{"compound": "jacobsite (Mn ferrite)", "method": "r2SCAN+U", "conduction band edge spin splitting [eV]": 2.33}